{"compound": "cubic Al2Pt", "space_group": "Fm-3m", "system": "V_Pt–Ar complex, Ar adjacent to 8 Al", "method": "r2SCAN", "nearest Ar–Al separation [Å]": 3.09, "off-center displacement of Ar from the vacancy at the nearest ideal Pt site [Å]": 0.00}